Zn<sub>3</sub>CdTe<sub>3</sub>Se [Pmm2, No. 25] was studied in MS0, where its atomic volume equals 28.4 Å³ per atom.
Cr<sub>3</sub>Ti [Immm, No. 71] was studied in r2SCAN+rVV10, where its atomic volume equals 12.3 Å³ per atom.
GaZnZrCa [F-43m, No. 216] was studied in DFT-PBEsol, where its atomic volume equals 20.0 Å³ per atom.
AuMgBa [P4/nmm, No. 129] was studied in r2SCAN+rVV10+SOC (remark: doubtful: it relaxed to a cell whose proportions differ from the given one's by over 8%), where its atomic volume equals 28.8 Å³ per atom.
GaRhBa [P4/nmm, No. 129] was studied in MACE-MPA-0 (machine-learned potential) (remark: doubtful: it relaxed to a cell whose proportions differ from the given one's by over 8%), where its atomic volume equals 29.3 Å³ per atom.
BiCrO<sub>4</sub> [C2/c, No. 15] was studied in DFT-r2SCAN, where its atomic volume equals 12.6 Å³ per atom.
AgNaTe [P4/nmm, No. 129] was studied in TPSSh, where its atomic volume equals 25.6 Å³ per atom.
SnHf<sub>4</sub>C<sub>2</sub>Se [P-6m2, No. 187] was studied in MACE-MPA-0 (machine-learned potential), where its atomic volume equals 16.8 Å³ per atom.
Within DFT-PBEsol, ZnMgO<sub>2</sub> [I4<sub>1</sub>/amd, No. 141] (biaxially strained by -0.75% in the (001) plane) is found to have an atomic volume of 9.5 Å³ per atom.
niobium diphosphide (NbP<sub>2</sub>) [C2/m, No. 12] (biaxially strained by -1% in the (001) plane) was studied in DFT-HSE06, where its atomic volume equals 15.5 Å³ per atom.
Ba2Sb [I4/mmm] was studied in rev-vdW-DF2, where its atomic volume equals 44.0 Å³ per atom.
Bi<sub>2</sub>InAu<sub>2</sub>Sb [P-4m2, No. 115] was studied in PET-MAD-S 1.6 (machine-learned potential), where its atomic volume equals 27.4 Å³ per atom.